Simulation summary

Formula	Case	Functional	Remark	Quadrupole coupling C_Q of ¹⁷O [MHz]
amorphous GaZnO_x (Ga/Zn = 2/1)	O atom (bonded to 2 Ga and 1 Zn at 1.82 to 2.05 Å) (the higher in coupling of 2 such), quenched sample no. 4, free of defects	r2SCAN with semicore states	such values missed their lab check; a learned potential made the glass; the sign means little, as η is near 1	5.02